First-principles data

amorphous InGaZnO4 with 6.9 OH/nm², band of the scissor of SiH2 bonded to two O (mixed with the bend of OH bonded to Ga and In; one mode per cell) at the reacting site after the step O-SiH2(NEt2)* + H2O → O-SiH2(OH)* + HNEt2 (earlier: SiH2(NEt2)2 binds at O-H and loses NEt2 as HNEt2), 1.2 nm² cell | rev-vdW-DF2 (remark: such values missed their lab check in r2SCAN+rVV10; one small patch, and a learned potential made the glass; the product may have lower forms) | ω_harm 996 1/cm